Calculated properties

When CaCdPb [P-62m] is calculated with r2SCAN, the formation energy from the elements is -0.5 eV/atom. We ran r2SCAN on the (10-11) surface of Ti7Ni6 [R-3m, No. 166] (4.1-Å-thick slab) and found that its E_surf is 2.5 J/m2. When an isolated sheet of ordered AuBr0.5I0.5 [P42cm, No. 101] (1-layer) is calculated with optB88-vdW, the electron band mass is 1.14 m0. We ran r2SCAN+rVV10 on the (010) surface of Hf2N2O [P21/m, No. 11] (3.4-Å-thick slab) and found that its electron affinity χ is 2.5 eV. We ran HSE06 on a neutral niobium-site vacancy in LaNb2Al4 [I4/mmm, No. 139] (28-atom supercell) and found that its average DOS within approximately ±0.4 eV of the Fermi level is 0.519 states/eV per atom. We ran PET-OMat-S (machine-learned potential) on Y3PSe2 [P-3m1, No. 164] and found that its VRH shear modulus G is 40.54 GPa, its polycrystalline Young's modulus (Hill) is 103.1 GPa, its elastic stiffness coefficient c11 is 129.3 GPa, its elastic stiffness coefficient c12 is 39.86 GPa, its elastic stiffness coefficient c13 is 58.89 GPa and its elastic stiffness coefficient c33 is 104.6 GPa. When the (11-20) surface of KZnSb [P63/mmc, No. 194] (9.0-Å-thick slab) is calculated with PET-OMat-S (machine-learned potential), the E_surf is 0.3 J/m2. We ran PBEsol on a neutral aluminum-on-phosphorus antisite (next to 1 Al and 3 In) in In2Al3P4Sb [Cm, No. 8] (30-atom supercell) (remark: doubtful: the moment doesn't fit the electron count, so bands are partly filled on this k-mesh) and found that its net magnetic moment of the simulation cell (spin only) is 0.666 μB and its largest local magnetic moment (spin contribution) is 0.100 μB. We ran r2SCAN+SOC on the (001) surface of LaIrIn4 [Pmma, No. 51] (22.3-Å-thick slab) (remark: doubtful: it includes the strain energy of another functional's geometry) and found that its E_surf is 0.9 J/m2. When Hf3Ge2 [P4/mbm, No. 127] is calculated with SCAN+rVV10, the average DOS within approximately ±0.4 eV of the Fermi level is 0.638 states/eV per atom. We ran r2SCAN on a neutral Ni vacancy (next to 8 Al, 4 Ni and 2 Ru) in Ti2Ru3Ni2Al3 [P4mm] (40-atom cell, from the pure elements) and found that its E_f is 1.7 eV. We ran HSE06 on Gd substituting for Ag in Ag2ZnSnS4 [I-42m] (1 in 8) (remark: doubtful) and found that its net magnetic moment of the simulation cell (spin only) is 6.75 μB and its largest local magnetic moment (spin contribution) is 6.877 μB. We ran r2SCAN on the (100) surface of BaAu [Pnma, No. 62] (12.4-Å-thick slab) and found that its average DOS within approximately ±0.2 eV of the Fermi level is 0.771 states/eV per atom. We ran PBEsol on a (001) thin film of CoNi2 (~12 Å thick ({111} of the parent cubic lattice)) and found that its work function is 5.2 eV. We ran PBEsol on a neutral calcium-site vacancy (12-fold site) in Ca3Pt2Ga9 [C2/m, No. 12] (28-atom cell, chemical potentials of the pure elements) and found that its E_f is 2.3 eV. When neutral carbon at an interstitial site in Sc3Pd12Sb [P4/mmm, No. 123] (32-atom supercell) is calculated with r2SCAN, the average DOS within approximately ±0.4 eV of the Fermi level is 0.339 states/eV per atom. We ran r2SCAN on the (11-20) surface of SrPbSe2 [R-3m, No. 166] (8.7-Å-thick slab) and found that its calculated Eg is 2.2 eV. When Cs2Li2HfSe4 [C222, No. 21] is calculated with HSE06, the calculated widest DOS gap near the Fermi level EF is 3.484 eV and the calculated energy of the lowest unoccupied state relative to the highest occupied state is 3.484 eV. When the (100) surface of γ-SrRh2As2 (4.0-Å-thick slab) is calculated with r2SCAN, the average DOS within approximately ±0.2 eV of the Fermi level is 1.015 states/eV per atom. When FeCo2Al4 [I4/mmm, No. 139] is calculated with r2SCAN-L, the average DOS within approximately ±0.4 eV of the Fermi level is 0.406 states/eV per atom, the spin polarisation of the electronic states near the Fermi level is 10.81 % and the largest local magnetic moment (spin contribution) is 0.573 μB. We ran PBEsol on CsRbBr2F2 [I4mm, No. 107] and found that its lowest optical phonon frequency at Γ (imaginary shown as negative) is 38.38 cm^-1. When Zr2VCu3 [R-3m, No. 166] is calculated with WC, the average DOS within approximately ±0.4 eV of the Fermi level is 1.141 states/eV per atom, the spin polarisation of the electronic states near the Fermi level is 0.62 % and the largest local magnetic moment (spin contribution) is 1.001 μB. We ran r2SCAN+SOC on a nitrogen dopant on a carbon site (next to 3 Hf and 3 Ti) in HfWTi2C4 [R-3m, No. 166] (1 in every 16 substituted) (remark: doubtful: the cells may differ in a second way, such as a distortion that only some of them made, so their differences needn't come from the stated change) and found that its average DOS within approximately ±0.4 eV of the Fermi level is 0.219 states/eV per atom. When CaTlSbCl6 [P312] is calculated with r2SCAN, the formation energy from the elements is -1.6 eV/atom.